First-principles data

According to DFT-r2SCAN, Al$_\text{Co}$ in CaF2-type cobalt disilicide (substitution level 1/8) has an energy of substitution of 2.5 eV.